Computed values

- HfSTe, sheet: HSE06 (remark: doubtful: the step to a band edge, which was taken from another method's bands, may not hold here) work function 4.95 eV
- FeNiF4 (010) surface (space group Cmmm, #65), t_film = 6.7 Å: GGA-PBEsol surface energy 0.38 J/m2
- TiPd2Zn (110) surface (space group P4/mmm, #123), t_film = 6.8 Å: PET-OMAD-S (machine-learned potential) surface energy 1.36 J/m2
- Nb4InC3 (space group P6_3/mmc, #194): r²SCAN density of states within about 0.4 eV of the Fermi level 0.276 states/eV per atom
- Ta2GaAg5 (space group P-4m2, #115): LDA calculated band gap 0.00 eV
- W2MoSi6, (001) film, about 10 Å thick ({100} on the underlying tetragonal axes), with Hf for the outermost W: LDA (remark: doubtful) work function 4.46 eV
- TiTaRu2 (space group P4/mmm), (110) surface, 4.3 Å film: GGA-PBEsol work function 4.45 eV
- CrIr3Si4 (space group R3): GGA-PBEsol lattice constant a 6.691 Å, lattice constant c 8.088 Å, density 11.77 g/cm³, mean distance to the nearest neighbour 2.371 Å, mean distance from Cr to its 13 nearest neighbours 2.679 Å
- ordered Ta0.5Nb0.5Al3 (space group P4/mmm, #123), iron incorporated on the aluminum sublattice (next to 8 Al and 4 Ta), sublattice concentration 1/24: GGA-PBE substitution energy 0.96 eV
- rock-salt tantalum(IV) carbide (110) surface, t_film = 9.4 Å: GGA-PBEsol calculated band gap 0.00 eV
- Ga2SeS (space group Pmn21): GGA-PBEsol volume 23.6 Å³/atom
- m-lithium zirconium oxide: r²SCAN (remark: doubtful: it includes the strain energy of another functional's geometry) energy of formation -3.01 eV/atom; vs expt.: formation enthalpy = -3.0355 eV/atom (298 K)